First-principles data

When mercuric cyanamide (P2₁/c) is calculated with r²SCAN+rVV10, the shortest center-to-vertex distance in the C coordination polyhedron is 1.187 Å and the longest C bond length in the first coordination shell is 1.281 Å. When Ag₃Ga₂ intermetallic (P3̄m1) is calculated with MS-B86bl, the volume per atom is 18.1 Å³ per atom. We ran DFT-PBEsol on Nb₄ZnSiC₂ (P6̄m2) (with the lattice vectors of Nb₄ZnAlC₂) and found that its nearest-neighbor distance averaged over all atoms is 2.335 Å and its average distance from the Si site to its 12 nearest neighbors is 2.923 Å. We ran DFT-PBEsol on B1 zinc monoxide (-1% [111] uniaxial strain) and found that its lowest ω_opt(Γ) (< 0 if imaginary) is 237.6 cm^-1, its average ε∞ is 5.404, its n∞ (orientational average) is 2.325 and its ne − no is -0.007. When unstrained ZnO (P63mc) is measured, the electronic permittivity is 3.7 (optical frequencies). When unstrained ZnO (hexagonal, P63mc) is measured, the size of the birefringence is 0.016 (at 589 nm). When unstrained ZnO (zincite, P63mc) is measured, the refractive index is 2.004 (at 589 nm, single value). When HgGa2Se4 (P-42m) is calculated with PBEsol+D3(BJ), the volume per atom is 24.5 Å³ per atom. When Ba₃Sc₄O₉ (barium scandium oxide) (R3̄) is calculated with DFT-PBEsol (remark: doubtful), the conduction-band effective mass is 1.62 m_0. When MgCd₂Se₂Te (Imm2) is calculated with DFT-HSE06, the E_form is -0.88 eV atom⁻¹. When ZrPtSSe₃ (Pm) is calculated with HSE12s, the calculated lowest direct band-gap energy E_dir is 1.161 eV. We ran r²SCAN+SOC on YCdGa (P63mc) (at 4 GPa) and found that its volume per atom is 21.3 Å³ per atom. We ran RS-DDH on calcium dibromide (Fm3̄m) and found that its calculated energy gap is 6.11 eV. When Ca₂Sc₆O (calcium scandium oxide) (Fm3̄m) is calculated with DFT-r2SCAN, the volume per atom is 24.5 Å³ per atom. We ran HSE06+D3(BJ) on Nb₂S (niobium sulfide) (P4/nmm) (+2% [110] uniaxial strain) and found that its lowest ω_opt(Γ) (< 0 if imaginary) is -54.27 cm^-1. When Zn₂TaN₃ (zinc tantalum nitride) (Cmc2₁) is calculated with DFT-r2SCAN, the cell length a is 9.798 Å, the cell length b is 5.733 Å, the c lattice constant is 5.376 Å, the crystallographic density Dx is 7.780 g/cc, the nearest-neighbor distance averaged over all atoms is 1.958 Å and the average distance from Ta to its 4 nearest neighbors is 1.948 Å. We ran DFT-r2SCAN on LaScTe (lanthanum scandium telluride) (P4/nmm) and found that its E_form is -1.10 eV atom⁻¹. When Zn4SSe3 (I-42m) (+2% uniaxial strain along [001], other dimensions held) is calculated with r²SCAN+rVV10+SOC, the ΔE vs. the undeformed cell is 2.561 meV/atom and the longitudinal stress in uniaxial tension (+) or compression (−) is 1.882 GPa. When ordered Mg₀.₂Cd₀.₈Se (R3m) ((0001) biaxial strain, ε = +1.2%) is calculated with PET-OMAD-S (machine-learned potential), the lowest ω_opt(Γ) (< 0 if imaginary) is 23.61 cm^-1. We ran DFT-r2SCAN on RbNaMgO2 (C2/c) (at 20 GPa) and found that its longest Mg bond length in the first coordination shell is 1.920 Å and its volumetric change is -19.25 %. We ran DFT-r2SCAN on K₃NbSe₄ (potassium niobium selenide) (I4̄3m) and found that its volume per atom is 32.5 Å³ per atom. We ran PET-MAD-S 1.6 (machine-learned potential) on ScWN₃ (scandium tungsten nitride) (Pm) (remark: without LO-TO splitting) and found that its maximum zone-center phonon frequency (no LO-TO splitting) is 904 cm^-1. When SrGeNb₂O₈ (C2/m) is calculated with SOGGA11-X, the calculated lowest direct band-gap energy E_dir is 8.062 eV. When copper scandium oxide (Pna2₁) is calculated with DFT-PBEsol, the crystallographic density Dx is 5.170 g/cc, the nearest-neighbor distance averaged over all atoms is 1.882 Å, the cell length a is 5.615 Å, the cell length b is 6.220 Å, the c lattice constant is 5.168 Å and the average distance from the Sc site to its 4 nearest neighbors is 2.102 Å. When Ba₂Sc₂Ag₂S₄TeSe (Amm2) is calculated with rMS-RPBEl, the calculated energy gap is 0.85 eV. When RbAgGaF6 (C2) is calculated with DFT-HSE06, the lowest ω_opt(Γ) (< 0 if imaginary) is 34.00 cm^-1. When CsRbGeCl₄ (I4mm) (+2% [110] uniaxial strain) is calculated with DFT (LDA), the calculated lowest direct band-gap energy E_dir is 1.156 eV. When PbSi₂CGe₂ (Imm2) is calculated with PET-MAD-S 1.6 (machine-learned potential) (remark: without LO-TO splitting), the maximum zone-center phonon frequency (no LO-TO splitting) is 900 cm^-1. When ScNbP₂ (scandium niobium phosphide) (R3̄m) is calculated with DFT-HSE06, the calculated energy gap is 0.00 eV. When K₂NaAuF₆ (potassium sodium gold fluoride) (Fm3̄m) is calculated with DFT-PBEsol, the volume per atom is 15.9 Å³ per atom. We ran SevenNet-l3i5 (machine-learned potential) on TlPbBr₃ (thallium lead bromide) (R3c) and found that its volume per atom is 40.4 Å³ per atom. When BaMgRh₂N₂ (barium magnesium rhodium nitride) (P4/mmm) is calculated with WC, the volume per atom is 17.9 Å³ per atom. When SbTe₂ (C2/m) is calculated with HSE12s, the calculated energy gap is 0.00 eV. When CuInSiTe4 (I-4) is calculated with DFT (LDA), the conduction-band effective mass is 0.45 m_0. When Al7P4As3 (R3) is calculated with SevenNet-l3i5 (machine-learned potential), the K0 is 80 GPa.